Computed values

We ran r²SCAN on HSE06 geometries on a boron–nitrogen divacancy in cubic boron nitride (charge +2, spin 1, about C3v symmetry, nucleus: N with 3 B at 1.52 to 1.53 Å, with the most spin, mean of 3 alike) and found that its e²Qq/h (¹⁴N) is 1.69 MHz and its ∫(ρ↑ − ρ↓) dV over the atom's Voronoi cell is 0.526 electrons.

We ran a collision-limit estimate on CCSD(T)//PBE0-D3(BJ) on the gas-phase reaction [InCl2(SMe)]2 → 2 InCl2(SMe) (remark: not checked against measurements) and found that its upper-bound log10 k(p→∞) at 200 °C, with k in s⁻¹ is 1.0, its upper-bound log10 k(p→∞) at 300 °C, with k in s⁻¹ is 4.3 and its upper-bound log10 k(p→∞) at 400 °C, with k in s⁻¹ is 6.7.

We ran HSE06 on Mo on Al's site in wurtzite AlN (P63mc) (remark: less sure for a partly filled d or f shell; the host's gap may be too narrow) and found that its (-/0) defect level above the top of the valence band is 4.30 eV, its (-/0) defect level below the bottom of the conduction band is 1.30 eV, its (2-/-) defect level above the top of the valence band is 5.06 eV and its (2-/-) defect level below the bottom of the conduction band is 0.53 eV.

When a substitutional Br atom in cubic aluminum (Al) (Fm-3m) is calculated with RPBE + defect scattering theory, the dilute-limit defect resistivity per at.% is 4.03 μΩ cm per at.%.

When interstitial O in beta-gallia (charge +1, spin 1/2, about C1 symmetry, nucleus: O with 3 Ga at 1.84 to 1.94 Å, 2.54 Å from the atom with the most spin) is calculated with DD-PBE0 on HSE06 geometries, the isotropic ¹⁷O HFCC is -8.55 MHz, the anisotropic ¹⁷O hyperfine coupling constant b (A∥ = a + 2b) is -4.93 MHz, the ¹⁷O quadrupolar coupling constant C_Q is 5.73 MHz and the ∫(ρ↑ − ρ↓) dV over the atom's Voronoi cell is 0.025 electrons.

We ran ωB97X-D3(BJ) on gaseous WF5(NHtBu)⁺ (doublet, cation of: (tert-butylamido)pentafluorotungsten) (remark: the ion is at best metastable) and found that its largest fluorine–tungsten–nitrogen bond angle is 177 degrees.

We ran r2SCAN on an In atom (neighbours O at 2.01, 2.05 and 2.08 Å; nearest metal In at 3.11 Å; 1.6 Å from the defect) at an O vacancy (charge +1; the missing O was bonded to 3 In and 1 Zn; nearest metals In at 1.6 Å, In at 2.0 Å, In at 2.8 Å, Zn at 2.8 Å and Zn at 3.3 Å) in reduced-density amorphous InGaZnO4 (ρ = 5.24 g cm⁻³) (remark: a learned potential made the glass; this form is never the stable one in HSE06) and found that its spin-up minus spin-down s-electron count in the atomic PAW sphere is 0.045 electrons, its l = 1 projected spin population in the atom's PAW augmentation sphere is 0.065 electrons and its d spin density integrated over the atom's PAW sphere is 0.015 electrons.

We ran r²SCAN+rVV10 on polar orthorhombic Hf0.5Zr0.5O2 (space group 29) with cation-site Sc at 6.25% and compensating O vacancies on 1.56% of the O sublattice ((111) film, biaxial strain ε = -3%, one quasi-random cation arrangement in a Hf15Zr15Sc2O63 cell) and found that its Sc effective coordination number is 6.3, its mean bond length around Sc is 2.114 Å, its Hf effective coordination number is 6.7, its mean bond length around Hf is 2.107 Å, its Zr effective coordination number is 6.7 and its mean bond length around Zr is 2.120 Å.

We ran HSE06 on a pair made of an In vacancy and interstitial H in CuAu-I ordered In0.5Ga0.5As (atomically ordered alloy, global-minimum geometry for each charge state q) (remark: not checked against measurements) and found that its ΔE_f (q = -1, E_F = E_VBM) at a hydrostatic volume change ΔV/V_0 = -1.5% is -120 meV, its ΔE_f (q = -1, E_F = E_VBM) at a hydrostatic volume change ΔV/V_0 = +1.5% is 100 meV, its change in defect formation energy at -2% biaxial strain in the (001) plane for charge state -1, with the Fermi level at the VBM is -422 meV, its change in defect formation energy at +2% biaxial strain in the (001) plane for charge state -1, with the Fermi level at the VBM is 276 meV, its ΔE_form (-1% strain, uniaxial stress ∥ [100] of tetragonal cell, q = -1, E_F at VBM, most stable orientation) is -168 meV and its ΔE_form (+1% strain, uniaxial stress ∥ [100] of tetragonal cell, q = -1, E_F at VBM, most stable orientation) is 18 meV.

When a pair made of an O vacancy and interstitial H in monoclinic hafnium dioxide (P2_1/c) (charge -1, at a 4-fold site of O, C1 symmetry, local vibrational mode: the highest of 3) is calculated with RPBE at r²SCAN's lattice, the wave number within the harmonic approximation is 1469 1/cm.

We ran PBE0-D3(BJ)//ωB97X-D3(BJ) on the gas-phase dissociation AlMe(OEt) → Al(OEt) + CH3 (remark: not checked against measurements) and found that its bond dissociation energy at 0 K is 1.46 eV.

We ran ωB97M-V/SMD//B3LYP-D4 on the first transition state in the aqueous cleavage of the Si-O bond of SiF3-OSi(OH)2F (a cluster model of SiO2) by water (3 further explicit waters, in pure water, associative path; at this point: Si-O forms) and found that its Wiberg bond index (WBI) for the Si-O bond to the departing group is 0.74, its IAO-derived charge of the silicon center is 2.09 e, its q_IAO(leaving O) is -1.02 e and its Si-O Wiberg bond order (forming bond) is 0.23.